Formula & Space group & Functional & Theoretical E$_{g}$^dir [eV] \\
\hline
LiNbRhTl & #216 & r2SCAN0 & 2.222 \\